Computed values

[r²SCAN+rVV10] tBuCOOH adsorbed on hydroxylated monoclinic ZrO2(-111), with 4.5 bridging OH per nm², coverage 0.75 per nm², intact (remark: at best metastable, as a reacted form is lower in r2SCAN+rVV10): d_min(O_ads-Zr_surf) = 2.27 Å, r_min(H···O), hydrogen bond O–H···O with adsorbate as H donor = 1.53 Å, largest adsorption-induced change in O-H bond length = 0.067 Å, largest adsorption-induced change in C-O bond length = -0.056 Å, largest change in C-C bond length on adsorption = 0.011 Å
[vdW-DF2] atomic O adsorbed on bare ZrN(100), coverage 0.73 per nm² (remark: a bond of the surface opens): d_min(O_ads-Zr_surf) = 1.81 Å